Al2SnN (P63/mmc) was studied in DFT (PBEsol), where its lowest optical phonon at the zone centre (negative if imaginary) equals -51.17 cm⁻¹.